Computed values

| compound | space group | case | theory | remark | result |
|---|---|---|---|---|---|
| NbS4Se2Sn2 | #12 | - | r²SCAN+D3(BJ) | - | DOS near E_F (about ±0.4 eV) 0.290 states/eV per atom |
| O3-NaS2Ti | - | neutral H interstitial (H_i), 28-atom cell | DFT-HSE06 | - | DOS near E_F (about ±0.4 eV) 0.312 states/eV per atom |
| pyrochlore O7Pt2Tl2 | - | substitutional In impurity at the Tl site (In_Tl), 1 in 8 | DD-RSH-CAM | - | calculated largest E_g near the Fermi energy 2.364 eV; calculated energy gap between occupied and unoccupied states 2.364 eV |
| thortveitite-type As2Ca2O7 | - | substitutional H impurity at the O site (H_O) (site 1 of 3), 1 in 21 | DFT-HSE06 | doubtful: the cell's symmetry or starting geometry may have kept it from a lower structure | avg. dopant–NN distance (2 neighbors) 1.750 Å |
| NbVMo2 | Fm-3m | - | DFT-r2SCAN | - | unit-cell edge length a 6.282 Å |
| InSc2Zr | #139 | (100) facet, 10.9 Å film | DFT-PBEsol | - | calculated band-gap energy 0.00 eV |
| Cl3INV | #2 | free-standing 2D crystal, 2 layers | rVV10 | - | directionally averaged hole effective mass (harmonic mean) 1.633 m₀ |
| C4MoTiZr2 | #2 | substitutional Ge impurity at the C site (Ge_C) (next to 2 Mo, 1 Ti and 3 Zr), 1 in 16 | DFT-PBEsol | - | substitutional energy 2.36 eV |
| L12 Pd3Ti | #221 | substitutional W impurity at the Ti site (W_Ti), 1 in 8 | DFT-PBEsol | - | substitutional energy 3.31 eV |
| Al4Co2NiRu | #123 | neutral vacant Al site (Va_Al), 32-atom cell, from the pure elements | DFT-HSE06 | doubtful: it includes the strain energy of another functional's geometry | defect formation enthalpy ΔH_f 4.06 eV |
| monoclinic C5Nb6 | - | substitutional Ag impurity at the Nb site (Ag_Nb) (site 2 of 2), 1 in 18 | DFT-r2SCAN | - | DOS near E_F (about ±0.4 eV) 0.304 states/eV per atom |
| F8Ge2Zr | #12 | free-standing 2D crystal, 1 layer | r²SCAN+rVV10 | - | cleavage energy E_cl 0.23 J/m2 |